Calculated properties

## TiB2 (space group #191), Zr diffusion via vacancies, on the Ti sublattice, in a pair with one Ti vacancy
r2SCAN meta-GGA results
remark: this method missed its lab check; may not be converged with the cell's size
diffusion activation energy at constant vacancy concentration: 6.34 eV